DFT results

| Compound | Symmetry | Case | Theory | Remark | Substitution energy E_sub [eV] |
|---|---|---|---|---|---|
| Pt3Si | C2/m | Pt-site Au (site 1 of 3), site fraction 1/24 | GAM | doubtful: it includes the strain energy of another functional's geometry | 1.14 |
| Nb6RhAu | Pm-3 | Au-site Pt, site fraction 1/4 | r²SCAN | - | -1.28 |
| luzonite (Cu3AsS4) | - | S-site Bi, site fraction 1/16 | r²SCAN+SOC | doubtful: it includes the strain energy of another functional's geometry | 1.58 |
| CoNi7Ge4 | Pm | Ag substituting for Ni (site 2 of 7), 1 in 14 | HSE06 | - | 1.82 |
| In2GaAsSb2 | I-4m2 | In-site Zn, site fraction 1/10 | LDA | doubtful: it includes the strain energy of another functional's geometry | 0.38 |
| Mg4Zn3 | R-3 | Cu substituting for Mg (next to 8 Mg and 6 Zn), 1 in 16 | GGA-PBEsol | - | -0.26 |
| AgSe2NbO7 | Cmcm | Se-site Bi, site fraction 1/8 | SOGGA | doubtful: it includes the strain energy of another functional's geometry | -0.78 |
| SrAuP | P63/mmc | Cd substituting for Au, 1 in 8 | mBEEF | doubtful: it includes the strain energy of another functional's geometry | 1.48 |